Compound  Space group  Functional  CBM effective mass [m0]
Al2BiLaO6  I4mm  OFR2  0.33